Ti₆MnCo [Fmmm]; LDA; density of states within about 0.4 eV of the Fermi energy: 1.336 states/eV per atom